DFT results

[r2SCAN] tetragonal Zn2MoTi3 [P4/mmm]: first-neighbor distance r(Ti–Mo) = 2.69 angstrom, first-neighbor distance r(Ti–Zn) = 2.75 angstrom
[r2SCAN+rVV10] monoclinic Sc2ErCs3Te6 [C2/m]: first-neighbor distance r(Sc–Te) = 2.97 angstrom, first-neighbor distance r(Er–Te) = 3.05 angstrom, first-neighbor distance r(Cs–Te) = 3.71 angstrom
[r2SCAN+rVV10] La4Sb2Te [I-42d]: first-neighbor distance r(La–Sb) = 3.20 angstrom, first-neighbor distance r(La–Te) = 3.21 angstrom
[r2SCAN] Ca2Pd4SnSi3 [P-4m2]: first-neighbor distance r(Pd–Si) = 2.39 angstrom, first-neighbor distance r(Pd–Sn) = 2.63 angstrom, first-neighbor distance r(Ca–Pd) = 3.19 angstrom
[r2SCAN+U+rVV10] Rb3NaV2Cl9 [C2/m]: first-neighbor distance r(V–Cl) = 2.37 angstrom, first-neighbor distance r(Na–Cl) = 2.65 angstrom, first-neighbor distance r(Rb–Cl) = 3.50 angstrom
[r2SCAN] rhombohedral Co9Zr2Y [R-3m]: closest Co–Co contact distance = 2.39 angstrom, first-neighbor distance r(Zr–Co) = 2.81 angstrom, first-neighbor distance r(Y–Co) = 2.83 angstrom
[r2SCAN] rhombohedral InNi8Y3 [R3m]: closest Ni–Ni contact distance = 2.48 angstrom, first-neighbor distance r(Y–Ni) = 2.85 angstrom, first-neighbor distance r(Ni–In) = 2.87 angstrom
[r2SCAN] Ti3Ru4Ga [R-3m]: first-neighbor distance r(Ti–Ru) = 2.58 angstrom, first-neighbor distance r(Ru–Ga) = 2.64 angstrom